Computed values

Cu$_4$SnTe$_4$ (P$\bar{3}$m1, No. 164); r2SCAN+rVV10; volume 24 Å³/atom
Co$_2$FeRuS$_5$ (I$\bar{4}$, No. 82); r2SCAN+rVV10; volume 16 Å³/atom
Mn8Al4B8PoO24S (P-42m); r2SCAN+U; volume 12 Å³/atom
AgZnBSe$_3$ (Cc, No. 9); r2SCAN+rVV10; volume 20 Å³/atom
Y2NiAs2 (P63/mmc); r²SCAN; volume 21 Å³/atom
Fe$_{11}$O$_{16}$ (Cc, No. 9); r2SCAN+U; volume 11 Å³/atom
Ni$_2$Cu$_3$ (P4$_1$32, No. 213); r²SCAN; volume 11 Å³/atom
SnMoO$_3$ (P2$_1$/c, No. 14); r2SCAN+rVV10; volume 14 Å³/atom